Simulation summary

Within GGA-PBEsol, Ca7Tl3N2 in Cmmm (r2SCAN structure, axes c < a < b) is found to have a ballistic conductance per area (across the (111) plane) of 0.397 ×10¹⁵ S/m².
Within LAK, the lutetium platinum silicide LuPtSi in No. 62 (r2SCAN-optimized geometry with lattice parameters b < a < c) is found to have a ballistic conductance per area (across the (111) plane) of 0.505 ×10¹⁵ S/m².
Within r²SCAN, the Li-Ag-Pb compound Li<sub>2</sub>AgPb in No. 216 (r2SCAN-relaxed structure) is found to have a ballistic conductance per area (across the (001) plane) of 0.584 ×10¹⁵ S/m², a ballistic conductance per area (across the (110) plane) of 0.578 ×10¹⁵ S/m² and a ballistic conductance per area (across the (111) plane) of 0.586 ×10¹⁵ S/m².
the niobium germanide Nb<sub>5</sub>Ge<sub>3</sub> in No. 193 (r2SCAN-relaxed structure) was studied in r2SCAN+SOC, where its ballistic conductance per area (across the (0001) plane) equals 0.290 ×10¹⁵ S/m², its ballistic conductance per area (across the (10-10) plane) equals 0.206 ×10¹⁵ S/m², its ballistic conductance per area (across the (11-20) plane) equals 0.208 ×10¹⁵ S/m² and its ballistic conductance per area (across the (10-11) plane) equals 0.268 ×10¹⁵ S/m².
the Sc-Pt compound Sc<sub>2</sub>Pt in No. 62 (r2SCAN-optimized geometry with lattice parameters b < a < c) was studied in GGA-PBEsol, where its ballistic conductance per area (across the (001) plane) equals 0.371 ×10¹⁵ S/m², its ballistic conductance per area (across the (100) plane) equals 0.266 ×10¹⁵ S/m², its ballistic conductance per area (across the (010) plane) equals 0.436 ×10¹⁵ S/m², its ballistic conductance per area (across the (110) plane) equals 0.394 ×10¹⁵ S/m², its ballistic conductance per area (across the (101) plane) equals 0.314 ×10¹⁵ S/m² and its ballistic conductance per area (across the (011) plane) equals 0.418 ×10¹⁵ S/m².
the Li-Ir-In compound Li<sub>2</sub>IrIn in No. 216 (r2SCAN-relaxed structure) was studied in HSE, where its ballistic conductance per area (across the (001) plane) equals 0.678 ×10¹⁵ S/m², its ballistic conductance per area (across the (110) plane) equals 0.648 ×10¹⁵ S/m² and its ballistic conductance per area (across the (111) plane) equals 0.647 ×10¹⁵ S/m².
Within r²SCAN, InNbS2 in P-6m2 (r2SCAN structure) is found to have a ballistic conductance per area (across the (0001) plane) of 0.210 ×10¹⁵ S/m², a ballistic conductance per area (across the (10-10) plane) of 0.310 ×10¹⁵ S/m², a ballistic conductance per area (across the (11-20) plane) of 0.304 ×10¹⁵ S/m² and a ballistic conductance per area (across the (10-11) plane) of 0.312 ×10¹⁵ S/m².
Within r²SCAN, the lutetium rhodium boride LuRh<sub>3</sub>B<sub>2</sub> in No. 191 (r2SCAN-relaxed structure) is found to have a ballistic conductance per area (across the (0001) plane) of 0.978 ×10¹⁵ S/m², a ballistic conductance per area (across the (10-10) plane) of 0.321 ×10¹⁵ S/m², a ballistic conductance per area (across the (11-20) plane) of 0.325 ×10¹⁵ S/m² and a ballistic conductance per area (across the (10-11) plane) of 0.835 ×10¹⁵ S/m².
the yttrium rhodium germanide Y<sub>2</sub>Rh<sub>3</sub>Ge in No. 166 (r2SCAN-relaxed structure) was studied in HSE, where its ballistic conductance per area (across the (0001) plane) equals 0.743 ×10¹⁵ S/m², its ballistic conductance per area (across the (10-10) plane) equals 0.425 ×10¹⁵ S/m², its ballistic conductance per area (across the (11-20) plane) equals 0.413 ×10¹⁵ S/m² and its ballistic conductance per area (across the (10-11) plane) equals 0.483 ×10¹⁵ S/m².
Within RPBE, half-Heusler NiMgSb (remark: not checked against measurements) is found to have a ballistic conductance per area (across the (001) plane) of 0.692 ×10¹⁵ S/m², a ballistic conductance per area (across the (110) plane) of 0.675 ×10¹⁵ S/m², a ballistic conductance per area (across the (111) plane) of 0.710 ×10¹⁵ S/m² and a ballistic conductance per area (mean over all planes) of 0.693 ×10¹⁵ S/m².
Within GGA-PBEsol, the lithium zirconium selenide LiZrSe<sub>2</sub> in No. 164 (r2SCAN-relaxed structure) (remark: the lattice has imaginary phonons at 295 K in one or more functionals) is found to have a ballistic conductance per area (across the (0001) plane) of 0.209 ×10¹⁵ S/m², a ballistic conductance per area (across the (10-10) plane) of 0.525 ×10¹⁵ S/m², a ballistic conductance per area (across the (11-20) plane) of 0.524 ×10¹⁵ S/m² and a ballistic conductance per area (across the (10-11) plane) of 0.471 ×10¹⁵ S/m².
the calcium platinum silicide CaPtSi in No. 198 (r2SCAN-relaxed structure) was studied in r2SCAN+SOC, where its ballistic conductance per area (across the (001) plane) equals 0.178 ×10¹⁵ S/m², its ballistic conductance per area (across the (110) plane) equals 0.195 ×10¹⁵ S/m² and its ballistic conductance per area (across the (111) plane) equals 0.204 ×10¹⁵ S/m².
BaAu2 in P6/mmm (r2SCAN structure) was studied in HSE, where its ballistic conductance per area (across the (0001) plane) equals 0.209 ×10¹⁵ S/m², its ballistic conductance per area (across the (10-10) plane) equals 0.340 ×10¹⁵ S/m², its ballistic conductance per area (across the (11-20) plane) equals 0.340 ×10¹⁵ S/m² and its ballistic conductance per area (across the (10-11) plane) equals 0.309 ×10¹⁵ S/m².
the Y-Ni-In compound YNiIn in No. 189 (r2SCAN-relaxed structure) was studied in r²SCAN, where its ballistic conductance per area (across the (0001) plane) equals 0.632 ×10¹⁵ S/m², its ballistic conductance per area (across the (10-10) plane) equals 0.408 ×10¹⁵ S/m², its ballistic conductance per area (across the (11-20) plane) equals 0.412 ×10¹⁵ S/m² and its ballistic conductance per area (across the (10-11) plane) equals 0.646 ×10¹⁵ S/m².
Within r2SCAN+SOC, the yttrium iridium silicide Y<sub>2</sub>Ir<sub>3</sub>Si<sub>5</sub> in No. 72 (after r2SCAN structural relaxation, unit cell with c < a < b) is found to have a ballistic conductance per area (across the (001) plane) of 0.212 ×10¹⁵ S/m², a ballistic conductance per area (across the (100) plane) of 0.197 ×10¹⁵ S/m², a ballistic conductance per area (across the (010) plane) of 0.190 ×10¹⁵ S/m², a ballistic conductance per area (across the (110) plane) of 0.203 ×10¹⁵ S/m², a ballistic conductance per area (across the (101) plane) of 0.209 ×10¹⁵ S/m² and a ballistic conductance per area (across the (011) plane) of 0.213 ×10¹⁵ S/m².
Within LAK, B2 LaMg in Pm-3m (r2SCAN structure) is found to have a ballistic conductance per area (across the (001) plane) of 0.405 ×10¹⁵ S/m², a ballistic conductance per area (across the (110) plane) of 0.473 ×10¹⁵ S/m² and a ballistic conductance per area (across the (111) plane) of 0.502 ×10¹⁵ S/m².